Relaxed structures from a DFT study of Ga on Au's site at the 1/2⟨110⟩ 60° dislocation in Au (Fm-3m)

They can include metastable forms and reference structures, such as a clean host or a free molecule. Learned potentials proposed many of the starting structures, and made any amorphous part.

The defect in the dipole's cell (Au629Ga), relaxed in PBEsol with the first 423 atoms held:
630
Lattice="43.9403 0 -0.7218 1.2405 28.2963 0.7132 0 0 8.6613" pbc="T T T"
Au 20.598 1.246 -0.286
Au 22.343 3.484 -0.265
Au 42.462 10.467 -0.264
Au 44.093 12.923 -0.321
Au 29.203 5.614 -0.243
Au 34.266 5.583 -0.192
Au 24.117 5.735 -0.234
Au 30.933 7.942 -0.177
Au 25.957 8.037 -0.189
Au 40.888 8.031 -0.162
Au 37.557 10.347 -0.157
Au 39.202 12.779 -0.186
Au 41.219 1.049 -0.068
Au 39.33 5.637 -0.109
Au 35.922 7.942 -0.146
Au 32.637 10.303 -0.128
Au 27.719 10.375 -0.126
Au 42.842 3.41 -0.025
Au 24.541 12.894 -0.036
Au 21.354 15.452 0.074
Au 19.93 20.302 0.224
Au 3.418 10.666 0.269
Au 1.867 8.208 0.388
Au 1.799 15.387 0.369
Au 20.11 27.293 0.397
Au 0.494 5.775 0.713
Au 44.384 24.811 0.692
Au 2.457 1.239 0.805
Au 4.097 3.591 0.917
Au 7.662 1.351 1.085
Au 18.012 1.334 1.193
Au 12.848 1.4 1.218
Au 19.751 3.582 1.217
Au 31.735 5.588 1.218
Au 26.666 5.664 1.198
Au 21.545 5.822 1.233
Au 5.761 5.899 1.224
Au 43.357 8.107 1.224
Au 40.011 10.398 1.245
Au 41.647 12.837 1.196
Au 43.294 15.285 1.17
Au 9.334 3.659 1.262
Au 14.542 3.7 1.284
Au 36.798 5.597 1.295
Au 16.305 5.97 1.303
Au 33.429 7.931 1.283
Au 28.44 7.978 1.257
Au 38.409 7.977 1.301
Au 23.492 8.119 1.263
Au 18.646 8.322 1.307
Au 30.175 10.324 1.317
Au 35.1 10.313 1.308
Au 25.274 10.454 1.323
Au 43.805 1.14 1.448
Au 40.27 3.332 1.357
Au 41.872 5.698 1.374
Au 11.007 5.981 1.366
Au 9.122 8.33 1.445
Au 13.89 8.419 1.369
Au 20.42 10.669 1.357
Au 15.572 10.831 1.417
Au 22.11 13.006 1.426
Au 10.721 10.801 1.496
Au 12.356 13.234 1.533
Au 17.24 13.196 1.471
Au 18.917 15.545 1.533
Au 4.005 22.616 1.545
Au 2.067 27.171 1.468
Au 5.866 10.718 1.619
Au 7.485 13.149 1.627
Au 9.132 15.587 1.625
Au 14.023 15.634 1.564
Au 20.619 17.889 1.6
Au 10.79 18.008 1.618
Au 15.715 18.008 1.606
Au 7.477 20.34 1.625
Au 12.456 20.394 1.639
Au 9.081 22.722 1.625
Au 5.604 24.982 1.56
Au 7.237 27.334 1.633
Au 4.296 8.295 1.67
Au 4.246 15.476 1.737
Au 5.88 17.917 1.686
Au 2.531 20.204 1.712
Au 17.445 20.357 1.665
Au 14.144 22.739 1.703
Au 19.211 22.674 1.725
Au 10.732 25.063 1.705
Au 0.971 10.565 1.813
Au 2.598 13.026 1.765
Au 0.98 17.745 1.847
Au 20.953 24.951 1.775
Au 15.841 25.058 1.786
Au 12.407 27.382 1.825
Au 17.54 27.356 1.858
Au 43.414 27.073 2.108
Au 1.488 3.501 2.22
Au 3.093 5.848 2.314
Au 5.052 1.319 2.366
Au 20.598 1.246 2.601
Au 10.262 1.38 2.627
Au 22.343 3.484 2.622
Au 6.723 3.623 2.591
Au 29.203 5.614 2.644
Au 42.462 10.467 2.623
Au 44.093 12.923 2.566
Au 44.024 20.101 2.555
Au 15.429 1.388 2.66
Au 11.938 3.695 2.737
Au 17.148 3.66 2.698
Au 34.266 5.583 2.695
Au 24.117 5.735 2.653
Au 18.942 5.908 2.709
Au 30.933 7.942 2.711
Au 35.922 7.942 2.741
Au 25.957 8.037 2.698
Au 40.888 8.031 2.725
Au 21.054 8.219 2.725
Au 37.557 10.347 2.73
Au 39.202 12.779 2.701
Au 41.219 1.049 2.819
Au 39.33 5.637 2.779
Au 8.383 5.939 2.796
Au 13.651 5.997 2.784
Au 11.514 8.386 2.846
Au 16.263 8.397 2.781
Au 32.637 10.303 2.759
Au 27.719 10.375 2.761
Au 22.843 10.556 2.78
Au 17.998 10.77 2.828
Au 42.842 3.41 2.863
Au 13.146 10.839 2.897
Au 24.541 12.894 2.851
Au 19.678 13.114 2.891
Au 14.798 13.238 2.943
Au 1.439 22.538 2.922
Au 3.031 24.902 2.941
Au 6.713 8.3 2.967
Au 8.297 10.752 2.992
Au 9.92 13.196 3.019
Au 21.354 15.452 2.961
Au 11.576 15.624 3.033
Au 16.472 15.608 2.99
Au 18.173 17.963 3.049
Au 6.548 22.679 3.028
Au 4.653 27.264 2.984
Au 5.044 13.1 3.134
Au 6.69 15.538 3.118
Au 8.333 17.971 3.086
Au 13.252 18.023 3.052
Au 4.998 20.283 3.091
Au 19.93 20.302 3.111
Au 9.963 20.378 3.069
Au 14.952 20.387 3.098
Au 11.613 22.74 3.112
Au 8.168 25.039 3.072
Au 3.418 10.666 3.156
Au 3.428 17.845 3.199
Au 16.676 22.719 3.165
Au 18.393 25.019 3.232
Au 13.289 25.069 3.204
Au 9.827 27.364 3.191
Au 1.867 8.208 3.275
Au 1.799 15.387 3.256
Au 20.11 27.293 3.284
Au 14.975 27.384 3.3
Au 0.494 5.775 3.6
Au 44.384 24.811 3.579
Au 2.457 1.239 3.692
Au 4.097 3.591 3.804
Au 7.662 1.351 3.972
Au 18.012 1.334 4.08
Au 12.848 1.4 4.105
Au 19.751 3.582 4.104
Au 9.334 3.659 4.149
Au 31.735 5.588 4.105
Au 26.666 5.664 4.085
Au 21.545 5.822 4.12
Au 5.761 5.899 4.111
Au 28.44 7.978 4.144
Au 43.357 8.107 4.111
Au 40.011 10.398 4.132
Au 41.647 12.837 4.083
Au 43.294 15.285 4.057
Au 40.27 3.332 4.244
Au 14.542 3.7 4.171
Au 36.798 5.597 4.182
Au 16.305 5.97 4.191
Au 33.429 7.931 4.17
Au 38.409 7.977 4.188
Au 23.492 8.119 4.15
Au 18.646 8.322 4.194
Au 30.175 10.324 4.204
Au 35.1 10.313 4.195
Au 25.274 10.454 4.21
Au 20.42 10.669 4.245
Au 43.805 1.14 4.335
Au 41.872 5.698 4.261
Au 11.007 5.981 4.253
Au 9.122 8.33 4.332
Au 13.89 8.419 4.257
Au 15.572 10.831 4.304
Au 22.11 13.006 4.313
Au 10.721 10.801 4.383
Au 12.356 13.234 4.42
Au 17.24 13.196 4.358
Au 18.917 15.545 4.42
Au 4.005 22.616 4.433
Au 5.604 24.982 4.447
Au 2.067 27.171 4.355
Au 5.866 10.718 4.506
Au 7.485 13.149 4.514
Au 9.132 15.587 4.512
Au 14.023 15.634 4.451
Au 20.619 17.889 4.487
Au 10.79 18.008 4.505
Au 15.715 18.008 4.493
Au 7.477 20.34 4.512
Au 12.456 20.394 4.526
Au 9.081 22.722 4.512
Au 7.237 27.334 4.52
Au 4.296 8.295 4.557
Au 4.246 15.476 4.624
Au 5.88 17.917 4.573
Au 2.531 20.204 4.599
Au 17.445 20.357 4.552
Au 14.144 22.739 4.59
Au 19.211 22.674 4.612
Au 10.732 25.063 4.592
Au 0.971 10.565 4.7
Au 2.598 13.026 4.652
Au 0.98 17.745 4.734
Au 20.953 24.951 4.662
Au 15.841 25.058 4.673
Au 12.407 27.382 4.712
Au 17.54 27.356 4.746
Au 43.414 27.073 4.996
Au 1.488 3.501 5.107
Au 3.093 5.848 5.201
Au 5.052 1.319 5.253
Au 44.024 20.101 5.442
Au 20.598 1.246 5.488
Au 10.262 1.38 5.514
Au 15.429 1.388 5.547
Au 22.343 3.484 5.51
Au 6.723 3.623 5.478
Au 29.203 5.614 5.531
Au 24.117 5.735 5.54
Au 42.462 10.467 5.51
Au 44.093 12.923 5.453
Au 11.938 3.695 5.624
Au 17.148 3.66 5.586
Au 34.266 5.583 5.582
Au 18.942 5.908 5.596
Au 30.933 7.942 5.598
Au 35.922 7.942 5.628
Au 25.957 8.037 5.586
Au 40.888 8.031 5.612
Au 21.054 8.219 5.612
Au 32.637 10.303 5.647
Au 37.557 10.347 5.617
Au 27.719 10.375 5.648
Au 39.202 12.779 5.588
Au 41.219 1.049 5.706
Au 39.33 5.637 5.666
Au 8.383 5.94 5.683
Au 13.651 5.997 5.671
Au 11.514 8.386 5.733
Au 16.263 8.397 5.668
Au 22.843 10.556 5.667
Au 17.998 10.77 5.715
Au 24.541 12.894 5.738
Au 42.842 3.41 5.75
Au 13.145 10.839 5.784
Au 19.678 13.114 5.778
Au 14.798 13.238 5.83
Au 21.354 15.452 5.848
Au 1.439 22.538 5.809
Au 3.031 24.902 5.828
Au 6.713 8.3 5.855
Au 8.297 10.752 5.879
Au 9.92 13.196 5.906
Au 11.576 15.624 5.92
Au 16.472 15.608 5.877
Au 13.252 18.023 5.939
Au 18.173 17.963 5.936
Au 6.548 22.679 5.916
Au 4.653 27.264 5.871
Au 3.418 10.666 6.043
Au 5.044 13.1 6.021
Au 6.69 15.538 6.005
Au 8.333 17.971 5.973
Au 4.998 20.283 5.978
Au 19.93 20.302 5.998
Au 9.963 20.378 5.956
Au 14.952 20.387 5.985
Au 11.613 22.74 5.999
Au 8.168 25.039 5.959
Au 1.799 15.387 6.143
Au 3.428 17.845 6.086
Au 16.676 22.719 6.052
Au 18.393 25.019 6.119
Au 13.289 25.069 6.091
Au 9.827 27.364 6.078
Au 1.867 8.208 6.162
Au 20.11 27.293 6.171
Au 14.975 27.384 6.187
Au 0.494 5.775 6.487
Au 44.384 24.811 6.466
Au 2.457 1.239 6.579
Au 4.097 3.591 6.692
Au 7.662 1.351 6.859
Au 43.294 15.285 6.944
Au 18.012 1.334 6.968
Au 12.848 1.4 6.992
Au 19.751 3.582 6.991
Au 9.334 3.659 7.037
Au 31.735 5.588 6.992
Au 26.666 5.664 6.973
Au 21.545 5.822 7.007
Au 5.761 5.899 6.998
Au 28.44 7.978 7.031
Au 23.492 8.119 7.038
Au 43.357 8.107 6.999
Au 40.011 10.398 7.019
Au 41.647 12.837 6.971
Au 40.27 3.332 7.131
Au 14.542 3.7 7.058
Au 36.798 5.597 7.069
Au 41.872 5.698 7.149
Au 11.007 5.981 7.14
Au 16.305 5.97 7.078
Au 33.429 7.931 7.057
Au 38.409 7.977 7.075
Au 18.646 8.322 7.081
Au 13.89 8.419 7.144
Au 30.175 10.324 7.091
Au 35.1 10.313 7.083
Au 25.274 10.454 7.098
Au 20.42 10.669 7.131
Au 43.805 1.14 7.223
Au 9.122 8.33 7.219
Au 15.572 10.831 7.191
Au 22.11 13.006 7.2
Au 17.24 13.196 7.245
Au 2.067 27.171 7.242
Au 10.721 10.801 7.27
Au 12.356 13.234 7.307
Au 18.917 15.545 7.307
Au 14.023 15.634 7.338
Au 4.005 22.616 7.32
Au 5.604 24.982 7.334
Au 4.296 8.295 7.444
Au 5.866 10.718 7.393
Au 7.485 13.149 7.402
Au 9.132 15.587 7.399
Au 20.619 17.889 7.374
Au 10.79 18.008 7.392
Au 15.715 18.008 7.38
Au 7.477 20.34 7.399
Au 12.456 20.394 7.413
Au 17.445 20.357 7.439
Au 9.081 22.722 7.399
Au 7.237 27.334 7.407
Au 2.598 13.026 7.539
Au 4.246 15.476 7.511
Au 5.88 17.917 7.461
Au 2.531 20.204 7.486
Au 14.144 22.739 7.477
Au 19.211 22.674 7.499
Au 20.953 24.951 7.549
Au 10.732 25.063 7.479
Au 0.971 10.565 7.586
Au 0.98 17.745 7.621
Au 15.841 25.058 7.56
Au 12.407 27.382 7.599
Au 17.54 27.356 7.633
Au 43.414 27.073 7.883
Au 1.488 3.502 7.994
Au 5.052 1.319 8.14
Au 3.093 5.848 8.088
Au 44.024 20.101 8.33
Au 10.262 1.38 8.401
Au 15.429 1.388 8.434
Au 6.723 3.623 8.365
Au 11.938 3.695 8.511
Au 17.148 3.66 8.472
Au 18.942 5.908 8.483
Au 21.054 8.219 8.499
Au 8.383 5.939 8.569
Au 13.651 5.997 8.558
Au 11.514 8.386 8.62
Au 16.263 8.397 8.555
Au 22.843 10.556 8.554
Au 17.998 10.77 8.602
Au 6.713 8.3 8.741
Au 13.146 10.839 8.671
Au 19.678 13.114 8.665
Au 14.798 13.238 8.717
Au 1.439 22.538 8.695
Au 3.031 24.902 8.715
Au 8.297 10.752 8.766
Au 9.92 13.196 8.793
Au 11.576 15.624 8.807
Au 16.472 15.608 8.764
Au 13.252 18.023 8.826
Au 18.173 17.963 8.823
Au 9.963 20.378 8.843
Au 6.548 22.679 8.802
Au 8.168 25.039 8.846
Au 4.653 27.264 8.757
Au 5.044 13.1 8.908
Au 6.69 15.538 8.892
Au 8.333 17.971 8.86
Au 4.998 20.283 8.865
Au 14.952 20.387 8.872
Au 11.613 22.74 8.886
Au 16.676 22.719 8.939
Au 3.428 17.845 8.973
Au 18.393 25.019 9.006
Au 13.289 25.069 8.977
Au 9.827 27.364 8.965
Au 14.975 27.384 9.074
Au 30.897 0.937 -0.369
Au 25.765 1.047 -0.353
Au 36.037 0.953 -0.272
Au 27.485 3.316 -0.304
Au 32.585 3.253 -0.281
Au 37.703 3.28 -0.155
Au 40.847 15.213 -0.201
Au 42.472 17.645 -0.22
Au 29.425 12.73 -0.065
Au 34.314 12.703 -0.106
Au 35.971 15.12 -0.091
Au 37.594 17.563 -0.063
Au 31.098 15.106 -0.016
Au 26.217 15.224 0.034
Au 32.743 17.521 0.03
Au 39.183 20.013 -0.036
Au 27.895 17.558 0.097
Au 23.052 17.788 0.143
Au 29.603 19.917 0.146
Au 34.401 19.916 0.078
Au 37.507 22.377 0.128
Au 24.833 20.123 0.201
Au 26.912 22.426 0.22
Ga 32.267 22.365 0.153
Au 33.91 24.573 0.191
Au 28.704 24.668 0.235
Au 21.757 22.606 0.272
Au 39.155 24.698 0.33
Au 23.525 24.862 0.305
Au 30.441 26.931 0.274
Au 35.594 26.926 0.298
Au 25.274 27.098 0.328
Au 40.818 27.002 0.546
Au 42.775 22.468 0.579
Au 33.461 0.934 1.098
Au 28.335 0.975 1.074
Au 23.185 1.144 1.12
Au 30.036 3.272 1.141
Au 35.14 3.257 1.213
Au 24.922 3.39 1.153
Au 38.632 0.986 1.282
Au 36.759 12.731 1.304
Au 38.406 15.166 1.304
Au 40.025 17.595 1.313
Au 41.598 20.019 1.269
Au 31.87 12.7 1.361
Au 26.98 12.794 1.393
Au 33.532 15.105 1.393
Au 35.172 17.511 1.434
Au 28.659 15.142 1.455
Au 23.786 15.34 1.499
Au 30.329 17.519 1.51
Au 31.997 20.018 1.527
Au 36.778 19.985 1.487
Au 25.476 17.673 1.567
Au 27.238 20.017 1.626
Au 34.897 22.33 1.563
Au 29.549 22.354 1.625
Au 31.315 24.609 1.642
Au 22.395 20.223 1.661
Au 40.121 22.416 1.693
Au 24.323 22.521 1.694
Au 36.547 24.66 1.662
Au 26.114 24.762 1.713
Au 33.018 26.909 1.71
Au 27.86 27.003 1.74
Au 38.208 26.969 1.835
Au 22.688 27.203 1.809
Au 41.776 24.729 1.986
Au 30.898 0.94 2.516
Au 25.766 1.047 2.535
Au 36.044 0.958 2.615
Au 27.485 3.316 2.583
Au 32.586 3.254 2.606
Au 37.705 3.281 2.732
Au 40.847 15.213 2.686
Au 42.472 17.645 2.667
Au 29.425 12.73 2.822
Au 34.314 12.702 2.779
Au 35.971 15.12 2.798
Au 37.594 17.562 2.825
Au 31.099 15.107 2.87
Au 26.219 15.227 2.921
Au 32.743 17.524 2.91
Au 39.183 20.013 2.852
Au 27.9 17.566 2.984
Au 23.052 17.789 3.031
Au 29.631 19.933 3.033
Au 34.371 19.935 2.964
Au 32.24 22.361 3.021
Au 37.519 22.379 3.02
Au 24.833 20.126 3.09
Au 26.913 22.433 3.111
Au 33.954 24.633 3.083
Au 28.718 24.673 3.122
Au 21.755 22.607 3.158
Au 39.16 24.699 3.216
Au 23.527 24.863 3.192
Au 30.44 26.945 3.165
Au 35.614 26.941 3.186
Au 25.274 27.1 3.215
Au 40.82 27.003 3.433
Au 42.779 22.469 3.466
Au 33.465 0.94 3.986
Au 28.335 0.978 3.966
Au 23.185 1.144 4.007
Au 30.038 3.269 4.03
Au 24.922 3.39 4.04
Au 35.142 3.259 4.101
Au 38.635 0.988 4.17
Au 31.87 12.701 4.248
Au 36.759 12.729 4.191
Au 38.406 15.166 4.191
Au 40.025 17.596 4.201
Au 41.598 20.019 4.156
Au 26.979 12.794 4.279
Au 28.657 15.141 4.342
Au 33.534 15.101 4.278
Au 35.167 17.522 4.319
Au 23.786 15.34 4.385
Au 30.326 17.508 4.397
Au 32.001 19.936 4.447
Au 36.767 19.987 4.369
Au 34.896 22.339 4.446
Au 25.477 17.674 4.454
Au 27.247 20.018 4.507
Au 22.394 20.224 4.548
Au 29.563 22.36 4.513
Au 31.327 24.632 4.539
Au 40.131 22.418 4.581
Au 24.314 22.524 4.582
Au 36.558 24.662 4.551
Au 26.118 24.763 4.6
Au 33.024 26.924 4.601
Au 27.864 27.004 4.628
Au 38.213 26.973 4.723
Au 22.688 27.203 4.696
Au 41.776 24.731 4.874
Au 30.898 0.934 5.408
Au 25.766 1.047 5.421
Au 36.043 0.958 5.503
Au 27.484 3.317 5.472
Au 32.585 3.252 5.494
Au 37.705 3.281 5.62
Au 40.847 15.213 5.574
Au 42.472 17.645 5.554
Au 29.424 12.728 5.709
Au 34.314 12.701 5.668
Au 35.97 15.121 5.682
Au 37.594 17.564 5.71
Au 39.182 20.014 5.736
Au 31.098 15.103 5.758
Au 26.219 15.227 5.808
Au 32.745 17.509 5.806
Au 27.899 17.567 5.871
Au 23.052 17.789 5.917
Au 29.632 19.934 5.92
Au 34.373 19.938 5.859
Au 32.238 22.356 5.933
Au 37.518 22.379 5.9
Au 24.833 20.125 5.973
Au 26.908 22.432 5.989
Au 21.755 22.607 6.047
Au 33.956 24.631 5.961
Au 28.719 24.67 6.008
Au 39.158 24.7 6.105
Au 23.526 24.863 6.079
Au 30.447 26.928 6.057
Au 35.612 26.942 6.074
Au 25.274 27.099 6.102
Au 40.818 27.004 6.322
Au 42.774 22.468 6.354
Au 28.336 0.971 6.848
Au 33.459 0.932 6.875
Au 23.185 1.144 6.894
Au 30.036 3.271 6.916
Au 24.922 3.389 6.927
Au 35.138 3.256 6.988
Au 41.597 20.019 7.043
Au 38.631 0.986 7.057
Au 31.87 12.699 7.135
Au 36.759 12.731 7.078
Au 38.406 15.166 7.077
Au 40.025 17.596 7.087
Au 26.979 12.794 7.166
Au 28.658 15.141 7.229
Au 33.533 15.101 7.168
Au 35.171 17.513 7.203
Au 23.786 15.34 7.272
Au 30.328 17.516 7.284
Au 25.476 17.673 7.34
Au 36.778 19.985 7.252
Au 34.895 22.335 7.33
Au 27.237 20.017 7.389
Au 31.999 19.993 7.362
Au 22.394 20.223 7.435
Au 29.539 22.35 7.402
Au 36.546 24.662 7.441
Au 40.119 22.417 7.468
Au 24.321 22.521 7.469
Au 31.328 24.571 7.45
Au 26.113 24.76 7.486
Au 33.017 26.901 7.492
Au 27.86 27.001 7.513
Au 38.205 26.97 7.612
Au 22.688 27.202 7.583
Au 41.774 24.729 7.761
